When TaMnNi₂ in I4/mmm, no. 139 is calculated with r2SCAN-L, the density of states within about 0.4 eV of the Fermi energy is 0.684 states/eV per atom, the spin polarization near E_F is -36.63 % and the largest local spin magnetic moment μ_spin is 2.492 μ_B.